## amorphous InGaZnO_x (In/Ga/Zn molar ratio 1/3/2), interstitial H (charge 0; as H on metal; nearest metals In at 2.2 Å, Ga at 2.7 Å, Ga at 2.9 Å, Zn at 3.0 Å and Zn at 3.0 Å)
hybrid DFT (HSE06) results
remark: not checked against measurements; a learned potential made the glass
energy of this form relative to the mean of the charge states either side, positive when it is never stable, counting only the hydride at -1: 1.89 eV

## hydroxylated wurtzite ZnO(0001), with 5.6 bridging OH per nm², surface O atom (bonded to 2 H and Zn; donating 2 H bonds to O; 0.7 Å above the adsorbate-free surface's top heavy atom) beside intact adsorbed Mo(CO)6, coverage 0.92 per nm²
r2SCAN on r2SCAN+rVV10 geometries results
remark: the slab has an unscreened polarization field; a bond of the surface opens
ground-state Bader charge of O: -1.33 e
Bader charge on O in the core-hole state, including the charge of the hole: -1.02 e

## zinc-blende InP in F-43m, S on P's site next to a vacancy of In, in its lowest form at each charge
hybrid DFT (HSE06) results
remark: the spin is unsure
hydrostatic strain-induced shift in formation energy for charge state q = 0 at ΔV/V = -1.5%: -52 meV
hydrostatic strain-induced shift in formation energy for charge state q = 0 at ΔV/V = +1.5%: 25 meV
change in defect formation energy at +2% biaxial strain in the (001) plane, most favorable orientation, charge state 0: -19 meV
change in defect formation energy at -1% strain under uniaxial stress along [110] for charge state 0, most favorable orientation: -38 meV
change in defect formation energy at +1% strain under uniaxial stress along [110] for charge state 0, most favorable orientation: -16 meV

## bare GaAs(110), O atom (bonded to Ru, and to As and Ga of the surface) of intact adsorbed RuO4, coverage 0.74 per nm²
PBEsol ΔSCF on r2SCAN+rVV10 geometries results
remark: not checked against measurements; partly dissociated, with a bond stretched by over 18%; a bond of the surface opens; less sure, as electrons probably drifted into a level that the hole pulls down
O 1s binding energy shift relative to O bonded to Ru in gas-phase RuO₄: -3.43 eV

## Al₃Sc in #221, Ru randomly substituted for Al, Al-site fraction 16%, overall site fraction 12.0/100
DFT (PBEsol) results
typical Ru–Ru nearest-neighbor distance: 2.99 Å
typical separation of Ru from its nearest Sc neighbour: 2.78 Å
typical separation of Ru from its nearest Al neighbour: 2.69 Å
typical Sc–Sc nearest-neighbor distance: 3.98 Å
typical separation of Sc from its nearest Al neighbour: 2.80 Å
typical Al–Al nearest-neighbor distance: 2.74 Å

## wurtzite AlN, Ti_Al-Hf_Al, charge +1, spin 1/2, about Cs symmetry, nucleus: Ti with 4 N at 1.94 to 2.08 Å, part of the defect and with the most spin
hybrid DFT (HSE06) results
∫(ρ↑ − ρ↓) dV over the atom's Voronoi cell: 0.825 electrons
s-orbital spin population in the atom's PAW sphere: 0.006 electrons
local p-channel spin population (PAW-sphere projection): 0.006 electrons
d-projected spin magnetization within the atom's PAW sphere: 0.776 electrons

## reaction CH3OH* → CH3* + OH* on Ru(0001) precovered with 5.9 CH3 per nm², surface cell area 1.02 nm²
harmonic transition-state theory on optB88-vdW//rev-vdW-DF2 results
remark: the same calculation in rev-vdW-DF2 missed its lab check on clean surfaces' barriers
decadic logarithm of the forward rate coefficient in s⁻¹ at 200 °C: -0.7
decadic logarithm of the forward rate coefficient in s⁻¹ at 300 °C: 1.9
decadic logarithm of the forward rate coefficient in s⁻¹ at 400 °C: 3.7
base-10 logarithm of the per-site reverse rate constant in s⁻¹ at 300 °C and unit coverages: -5.5
log₁₀ of the reaction probability per gas-surface collision at 300 °C, without blocking by the layer: -9.5

## 4H-SiC, S_C-Be_Si, 4H polytype, charge +1, spin 1/2, on the hexagonal site of Si and the quasi-cubic site of C, about C1 symmetry, nucleus: Be with 2 C at 1.77 Å and 1 S at 2.09 Å, part of the defect, 2.08 Å from the atom with the most spin
r2SCAN on HSE06 geometries results
isotropic part of the beryllium-9 hyperfine coupling tensor: 3.11 MHz
⁹Be anisotropic hyperfine parameter b (A∥ = a + 2b): -1.63 MHz
CQ(⁹Be): -1.56 MHz
∫(ρ↑ − ρ↓) dV over the atom's Voronoi cell: 0.052 electrons

## α-cristobalite SiO₂(101) slab with 4.9 single Si–OH groups per square nanometer of surface, reaction Mg-O-H* + TiCl4 → Mg-O-TiCl3* + HCl (next cycle's ligand exchange; following O-H* + MgCp2 → O-Mg(C5H5)* + CpH and then O-Mg(C5H5)* + H2O → O-Mg(OH)* + CpH; the grafted Mg is bonded to two O and one OH of the surface), 1.63 nm² supercell
RPBE//r2SCAN+rVV10 results
remark: not checked against measurements; includes a rearrangement of the surface; other bonds change too; the reference surface relaxed to a lower form; the starting fragment isn't quite the equation's
reactant adsorption energy (negative if bound): -0.29 eV

## amorphous InGaZnO_x (In/Ga/Zn molar ratio 2/1/3), Zn atom (bonded to 4 O; 3.31 Å from the defect) at an O vacancy holding one H (charge -1; as H on metal; the missing O was bonded to 1 Ga and 3 Zn; nearest metals Ga at 1.8 Å, Zn at 1.9 Å, Zn at 2.5 Å, Zn at 2.9 Å and Zn at 3.3 Å)
DFT (r2SCAN) results
remark: such values missed their lab check; a learned potential made the glass; it may ionize in a larger cell; metals trap two of the electrons, and in HSE06 such forms are almost never as stable as charge +1; the sign means little, as η is near 1
⁶⁷Zn NMR quadrupolar coupling parameter C_Q: 17.3 MHz
quadrupolar asymmetry: 0.92

## amorphous indium zinc oxide with an atomic In:Zn ratio of 1:2, Zn atom (bonded to 4 O; 2.54 Å from the defect) at interstitial H (charge -1; as a hydroxyl; nearest metals Zn at 2.2 Å, Zn at 2.4 Å, Zn at 2.5 Å, In at 2.7 Å and In at 2.7 Å)
DFT (r2SCAN) results
remark: not checked against measurements; a learned potential made the glass; metals trap two of the electrons, and in HSE06 such forms are almost never as stable as charge +1; includes a lasting rearrangement of the glass; without the cell's charged background, about 0.2 eV higher per unit of positive charge; with the core hole its sign may differ
initial-state Zn 1s core-level binding energy shift relative to the Zn average in the defect-free film: -0.08 eV
Zn 1s BE shift (initial state only, same atom, defective minus pristine): 0.10 eV

## pristine copper (111) substrate, C atom (bonded to 3 H and C; 6.6 Å above the adsorbate-free surface's top heavy atom) of intact adsorbed Si(OEt)4, adsorbed at an areal density of 0.67/nm²
r2SCAN+rVV10 results
C-H bond distance: 1.09 Å
d(C–C): 1.51 Å